Computed values

| formula | symmetry | case | method | mean-field Néel temperature T_N from disordered spin configurations [K] |
|---|---|---|---|---|
| chromium(II) oxide (CrO) | P4₂/mmc | transition: Néel | r2SCAN disordered spins, mean field | 1105 |